{"formula": "LiAs", "sg": "P21/c", "case": "neutral As vacancy (site 1 of 2), 32-atom cell, Li-rich", "xc": "DFT (LDA)", "remark": "doubtful: it includes the strain energy of another functional's geometry", "E_f [eV]": 0.23}